We ran DFT (PBEsol) on Ba3Sr3P3I2Cl in Cm and found that its static dielectric constant κ is 15.8.